Calculated properties

## GaAl3Sb4 [R3m], Zn substituting for Al (site 1 of 3), 16.7% Zn
DFT-PBEsol results
calculated energy of the lowest unoccupied state relative to the highest occupied state: 0.000 eV

## Nb2AsP [Imm2], (010) surface, 6.8 Å film
PET-OMat-S (machine-learned potential) results
γ_surf: 2.31 J/m²

## SrAg2Si2 [I4/mmm], (100) surface, 4.3 Å film
DFT (LDA) results
γ_surf: 1.18 J/m²

## α-LiAlO2 [R-3m], fluorine on the oxygen site (F_{O}), under -0.75% of biaxial strain in the (0001) plane ({111} on the underlying cubic axes), 1 in 14
SevenNet-0 (machine-learned potential) results
substitution energy E_sub: 2.65 eV

## ZrSSe, sheet
hybrid DFT (HSE06) results
valence band maximum below the vacuum level: 6.32 eV

## TaNbN2 [Imm2], (100) surface, 4.4 Å film
WC results
remark: doubtful: it includes the strain energy of another functional's geometry
γ_surf: 3.47 J/m²

## Cs2Rb2Au7Sn2 [R3m]
DFT-PBEsol results
formation energy per atom: -0.31 eV atom⁻¹

## Ag2F [P-3m1], oxygen on the fluorine site (O_{F}), 1 in 9
DFT (r2SCAN) results
near-Fermi-level density of states (DOS, window half-width ≈ 0.4 eV): 0.110 states/eV per atom

## NiPd3AgCuIn2 [Pm]
SevenNet-0 (machine-learned potential) results
V/N: 16.0 Å^3/atom

## Pb2TiSnO6 [Amm2], neutral oxygen vacancy (V_{O}) (site 4 of 5), 30-atom cell, from the pure elements
MACE-MPA-0+D3(BJ) (machine-learned potential) results
energy of formation: 3.76 eV

## WC-type NbN [P-6m2], (11-20) surface, 11.8 Å film
DFT-PBE results
near-Fermi-level density of states (DOS, window half-width ≈ 0.2 eV): 0.426 states/eV per atom

## 1T-TiSe2
r²SCAN+D3(BJ) results
length of lattice vector a: 3.536 Å
c: 6.040 Å
experiment: a = 3.548, c = 5.988 Å (trigonal C6, 298 K)